With DFT (r2SCAN), we obtain for the (10-11) surface of PtAu8Ag6 (R-3, rhombohedral) (11.7 Å slab) a mean distance to the nearest neighbour of 2.752 Å, a distance between the film's outermost nuclei of 10.94 Å and a shortest distance between two atoms of 2.703 Å.
Calculations on the (100) surface of Ba2CdAsBi (Cmc21) (9.4 Å film) with hybrid DFT (HSE06) yield a mean distance to the nearest neighbour of 2.953 Å, a distance between the film's outermost nuclei of 7.312 Å and a shortest distance between two atoms of 2.633 Å.